DFT results

Ca3(BO3)2 [R-3c], gap: HSE06, wavelength: 589, thickness: 500
functional: r2SCAN with independent particles and HSE06's gap
variation of the optical absorption onset with polarisation: 0.28 eV
abs. coeff. (589 nm): 0.00 per μm
photovoltaic efficiency limit for an absorber thickness of 500 nm: 0.0 %
independent-particle electronic dielectric constant: 2.92
Abbe number: 62.9